First-principles data

Ni5Fe2(100) surface (space group C2/c, No. 15), 10.9 Å slab
functional: HSE06 hybrid DFT
remark: doubtful: it includes the strain energy of another functional's geometry
surface formation energy: 2.10 J/m^2

Mo10Ta(110) surface (space group C2/m, No. 12), 12.4 Å slab
functional: optPBE-vdW
remark: doubtful: it includes the strain energy of another functional's geometry
surface formation energy: 3.14 J/m^2